Computed values

We ran DFT-PBEsol on hexagonal NbB2 and found that its density of electronic states g(E) within roughly 0.4 eV on either side of the Fermi level is 0.338 states/eV per atom, its shear modulus (VRH average) is 219.9 GPa, its aggregate Young's modulus Y (VRH) is 531.4 GPa, its second-order elastic constant C11 is 622.1 GPa, its second-order elastic constant C12 is 120.3 GPa and its second-order elastic constant C13 is 196.3 GPa. As measured, it has a Young's modulus of 637 GPa (298 K).
We ran DFT-PBEsol on Co2 Si2 Zr1 [Fmmm] and found that its density of electronic states g(E) within roughly 0.4 eV on either side of the Fermi level is 0.576 states/eV per atom, its shear modulus (VRH average) is 118.1 GPa, its aggregate Young's modulus Y (VRH) is 296.1 GPa, its highest Gamma-point phonon wavenumber of the calculated cell is 514.0 cm-1, its Voigt-Reuss-Hill Poisson ratio ν_VRH is 0.253 and its polycrystalline longitudinal sound velocity is 7.307 km s⁻¹.